At the LDA on r²SCAN+rVV10 geometries level, a freestanding (100)-oriented antipolar Pbca ZrO2 thin film with a thickness of 6 cation layers (Miller indices based on a 10.1 × 5.3 × 5.1 Å unit cell, each surface carrying 1 extra O in peroxide form per 27 Å² cell) (remark: not checked against measurements) shows a surface energy (mean of both faces, relative to the crystal and free O2 at 0 K) of 1.9 J/m2, an energy relative to the bulk monoclinic (P21/c) phase and free O2 at 0 K of 567.8 meV per cation, an energy of the crystal that it was cut from relative to the bulk monoclinic (P21/c) phase of 26.4 meV per cation, an energy change from the bare film (per O added as a peroxide, taking up O2, negative if favorable) of -0.007 eV and a magnitude of the difference between its faces' vacuum levels of 0.00 eV.